r²SCAN predicts that Ta substituting for Cd in CdSe (space group Fm-3m) (1 in 27) has a substitutional energy of 0.82 eV.